DFT results

alpha-Hg2MoO4 (space group C2/c), (24-1) surface by r²SCAN => surface energy per unit area 0.27 J/m²
Cs₂GeSi (space group I4̄c2) by r²SCAN => mean atomic volume 38.4 A^3/atom